Computed values

* MgK2I4 (space group Cmmm, No. 65): rMGGAC CBM effective mass 0.45 m_0
* MoSnCu6S8 (space group F-43m, No. 216), +5.4% [110]/[001] shear strain: HSE (remark: doubtful) CBM effective mass 1.92 m_0
* LiNaGeTeO6 (space group R3, No. 146), +2% equibiaxial strain in (0001), other strain components zero: HSE CBM effective mass 0.46 m_0
* Ag3Rb2KO6 (space group C2/m, No. 12), C2/m chemical order, 67% hetero-pairs: r²SCAN CBM effective mass 0.78 m_0
* NiPt3O8 (space group P-3m1): rev-vdW-DF2 CBM effective mass 1.82 m_0
* Ag2SnSe2Te (space group Cmc21): r²SCAN (remark: doubtful: the gap is so narrow that the bands may be inverted) CBM effective mass 0.04 m_0
* α-B, +2.4% equibiaxial strain in (11-20), other strain components zero: r²SCAN CBM effective mass 0.56 m_0; vs measured: unstrained B (β-rhombohedral, R-3m): electron mass = 4.5 m_e
* C20H28Se4 (space group P-1), on the lattice of C20H28S4: TM CBM effective mass 1.28 m_0